Calculated properties

Within r²SCAN+rVV10, NaSbI4 (space group #12) is found to have a net magnetic moment of 0.00 μB/atom. Within DFT (r2SCAN), Co3NiSi8 (space group Pm-3m) is found to have a net magnetic moment of 0.00 μB/atom. TiMo5 (space group #12) was studied in DFT (r2SCAN), where its net magnetic moment equals 0.00 μB/atom. Ba7Sr8VO16 (space group R-3m) was studied in r²SCAN0 (remark: the magnetic order is undecided), where its net magnetic moment equals 0.00 μB/atom. Within r²SCAN0, Zr15SnO32 (space group P1) is found to have a net magnetic moment of 0.00 μB/atom. Li5InSe4 (space group #59) was studied in r²SCAN+rVV10, where its net magnetic moment equals 0.00 μB/atom. BaAg2Te2 (space group Pnma) was studied in DFT (r2SCAN), where its net magnetic moment equals 0.00 μB/atom. Within DFT (r2SCAN), Cd3ReO6 (space group #14) is found to have a net magnetic moment of 0.00 μB/atom. Sr3Pd2Cu3 (space group Cmcm) was studied in DFT (r2SCAN), where its net magnetic moment equals 0.00 μB/atom. Within DFT (r2SCAN), Ta2V3Mn (space group #166) is found to have a net magnetic moment of 0.00 μB/atom. Within r²SCAN+rVV10, CrB-type SrGe (space group #63) is found to have a net magnetic moment of 0.00 μB/atom. Within r²SCAN+rVV10, GeAsSe (space group #52) is found to have a net magnetic moment of 0.00 μB/atom. Within r²SCANh, YInTe2 (space group R-3m) is found to have a net magnetic moment of 0.00 μB/atom. Within r²SCAN+rVV10, Ba2GaGe (space group #38) (remark: the magnetic order is undecided) is found to have a net magnetic moment of 0.16 μB/atom. Within DFT (r2SCAN), Pd2Cu3 (space group #123) is found to have a net magnetic moment of 0.00 μB/atom. Within revTPSS, YAl (space group #63) is found to have a net magnetic moment of 0.00 μB/atom. Cu8Al7BO16 (space group #166) was studied in B3LYP, where its net magnetic moment equals 0.00 μB/atom. Zr3NiGe3 (space group #12) was studied in DFT (r2SCAN), where its net magnetic moment equals 0.00 μB/atom. Within r²SCAN+rVV10, AgPbBr3 (space group #63) is found to have a net magnetic moment of 0.00 μB/atom. Within DFT (r2SCAN), SrCd (space group #221) is found to have a net magnetic moment of 0.00 μB/atom. Within hybrid DFT (HSE06), Nd3HoO6 (space group #148) (remark: 4f moments left out) is found to have a net magnetic moment of 0.00 μB/atom. In4BiAs3 (space group #215) was studied in r²SCAN+rVV10, where its net magnetic moment equals 0.00 μB/atom. Within DFT (r2SCAN), CdBiSb (space group #1) is found to have a net magnetic moment of 0.00 μB/atom. GdMo16O44 (space group #148) was studied in DFT (r2SCAN) (remark: the magnetic order is undecided), where its net magnetic moment equals 0.13 μB/atom.